Computed values

At the optB88-vdW level, MgScTi2N (P4/mmm) shows a formation enthalpy of -0.84 eV/atom.

At the rVV10 level, ZrHf2SSe5 (P3m1) shows an incompressibility of 36 GPa.